{"formula": "solid Zr(C11H19O2)4 (C11H19O2 has SMILES CC(C)C(=O)C=C([O-])CC(C)(C)C)", "case": "hypothetical molecular crystal built by substitution into the Hf analogue's structure, C2/c, 2 f.u. per primitive cell", "xc": "rev-vdW-DF2", "mean bond length ⟨d(Zr–O)⟩ [Å]": 2.199, "smallest intermolecular H–H separation [Å]": 2.25, "shortest non-bonded C...H distance between molecules [Å]": 2.90, "smallest intermolecular C–C separation [Å]": 3.59}